Within DFT (PBEsol), Co diffusion along the Σ13 (31-40)[0001] symmetric tilt grain boundary in hcp Ru (remark: the same calculation in r2SCAN missed its lab check) is found to have a relative stability of substitutional Co (energy above the lowest-energy Co state there) of 0.00 eV, an energy of the Co_Ru–V_Ru pair relative to the most stable Co state there of 1.25 eV and a ΔE of the Co interstitial or interstitialcy vs. the most stable Co configuration there of 1.17 eV.

Co diffusion along the Σ5 (210)[001] symmetric tilt grain boundary in fcc Ir was studied in DFT (PBEsol) (remark: the same calculation in r2SCAN missed its lab check), where its relative stability of substitutional Co (energy above the lowest-energy Co state there) equals 0.00 eV, its energy of the Co_Ir–V_Ir pair relative to the most stable Co state there equals 1.38 eV and its ΔE of the Co interstitial or interstitialcy vs. the most stable Co configuration there equals 0.52 eV.